Computed values

[MS-PBEl] Fe2Al3 [P-3m1], on the lattice of Fe2Ga3: calculated band gap = 0.00 eV
[r2SCAN+SOC] AgYSSe [Cmm2]: E_f = -1.51 eV per atom
[B1WC] Ga₃NP₂ [Imm2], +1.6% biaxial strain in the (001) plane, other dimensions held: calculated direct gap Eg,dir = 1.122 eV
[DD-RSH-CAM] molybdenum dinitride (MoN₂) [P6₃/mmc], at 10 GPa: calculated band gap = 1.50 eV
[r2SCAN meta-GGA] Zn₂Sr₂Sb₂O [P6₃/mmc]: unit-cell parameter a = 4.458 Å, lattice parameter c = 19.68 Å, crystallographic density Dx = 5.546 g/cm³, mean NN distance = 2.475 Å
[r2SCAN meta-GGA] Mo₄CoP (molybdenum cobalt phosphide) [I422]: E_f = -0.21 eV per atom
[DFT-LDA] RhSrGe₂Si [I4mm]: N(E) within ~0.2 eV of EF = 0.342 states/eV per atom
[PET-OMat-S (machine-learned potential)] Ru₂HfGe₂ (ruthenium hafnium germanide) [I4/mmm]: B0 = 176 GPa
[HSE06 hybrid DFT] NiGeSb [R-3m]: calculated band gap = 0.00 eV
[DFT-LDA] intermetallic WIr₂Ni [I4/mmm]: N(E) within ~0.2 eV of EF = 0.870 states/eV per atom, average Fermi velocity = 3.651 10⁵ m/s
[r2SCAN meta-GGA] ordered In₀.₄Al₀.₆As₀.₄Sb₀.₆ [R3m], -4.5% biaxial strain in the (0001) plane: lowest ω_opt(Γ) (< 0 if imaginary) = 33.84 cm^-1
[DFT (PBEsol)] Gd3RbK2S6 [C2/m]: average nearest-neighbor distance at the 6-coordinate K site = 3.206 Å
[DFT-LDA] Ca4Ni [Pm-3m]: N(E) within ~0.2 eV of EF = 0.686 states/eV per atom
[HSEsol] monoclinic nickel diphosphide: calculated band gap = 1.32 eV [experiment: optical gap 0.73 eV (300 K, direct)]
[PBEsol0] FrAg₄Br₅ (francium silver bromide) [Immm], on the lattice of FrK4Br5: calculated direct gap Eg,dir = 2.280 eV
[DFT (PBEsol)] La6InAgZn4 [I4/mmm], +1.2% uniaxial strain along [001] (remark: without LO-TO splitting): highest optical phonon frequency at Γ = 137 cm^-1
[r2SCAN meta-GGA] GaAuSTe [I2₁2₁2₁], on the lattice of AgGaSTe (remark: doubtful: the gap is so narrow that the bands may be crossed or inverted): calculated direct gap Eg,dir = 0.020 eV
[PET-OMat-S (machine-learned potential)] CaYZn₂Ge₂ (calcium yttrium zinc germanide) [P-3m1]: elastic tensor component C44 = 38.84 GPa, Poisson's ratio (Voigt–Reuss–Hill average) = 0.212, polycrystalline longitudinal sound velocity = 4.746 km s⁻¹, speed of sound (shear waves, polycrystal) = 2.871 km s⁻¹, θD^el = 340.2 K
[DFT (PBEsol)] CuK₅SbAs [R3m]: lowest ω_opt(Γ) (< 0 if imaginary) = 41.97 cm^-1
[r2SCAN meta-GGA] intermetallic Cu₂Pt [Cmcm]: λ = 0.105, electron mean free path at 300 K = 35.89 nm
[DFT (PBEsol)] MgZn5S2Se4 [Cm], -1% uniaxial strain along [001]: elastic strain energy = 0.681 meV per atom, axial stress under uniaxial loading (tensile positive) = -0.995 GPa
[HISS+SOC] intermetallic TaZn₂Al [P4/mmm] (remark: doubtful): average Fermi velocity = 9.386 10⁵ m/s
[HSE06 hybrid DFT] ordered Cs₀.₅K₀.₅NaTe [P4mm]: crystallographic density Dx = 3.425 g/cm³, mean NN distance = 3.360 Å, unit-cell parameter a = 5.203 Å, lattice parameter c = 8.472 Å, average nearest-neighbor distance at the 4-coordinate Te site = 3.153 Å
[HSE06 hybrid DFT] CoPtGeSi [Pmn2₁]: N(E) within ~0.2 eV of EF = 0.113 states/eV per atom
[PBEsol+SOC] MnFe2ZnN [P4/mmm], +1% biaxial strain in the (110) plane: N(E) within ~0.2 eV of EF = 1.082 states/eV per atom, maximum atom-resolved spin moment = 2.931 Bohr magnetons, maximum absolute site-resolved orbital moment m_orb = 0.068 Bohr magnetons
[DFT (PBEsol)] ordered Ga₀.₇₅Al₀.₂₅P₀.₅Sb₀.₅ [R3m], -2.4% uniaxial strain along [11-20] (remark: without LO-TO splitting): highest optical phonon frequency at Γ = 428 cm^-1
[r2SCAN meta-GGA] NiPbO₃ (nickel lead oxide) [R-3]: cell volume per atom = 15.3 A^3/atom
[BEEF-vdW] ordered Cd₀.₇₅Zn₀.₂₅S₀.₇₅Te₀.₂₅ [P3m1], +1.5% biaxial strain in the (0001) plane: elastic strain energy = 2.474 meV per atom, average in-plane stress (tensile positive) = 1.081 GPa
[DFT-LDA] K2Sn2Se5S [P1]: hole effective mass (harmonic mean over directions) = 1.102 m_e, alloy formation enthalpy from the P-1 parent compounds KSnS₃ and KSnSe₃ = 8.611 meV per atom
[PBEsol+DMFT] V2SSeTe2 [R3m]: maximum dynamically screened moment of a d shell in the paramagnetic state = 0.749 Bohr magnetons, maximum short-time (τ = 0) d-shell moment = 1.978 Bohr magnetons, m*/m_band = 1.729
[HSE06 hybrid DFT] GaAlNAs [P-4m2]: θD^el = 475.2 K
[optB86b-vdW] indium(I) selenide (In₂Se) [P-3m1], -1% biaxial strain in the (11-20) plane: cell volume per atom = 27.3 A^3/atom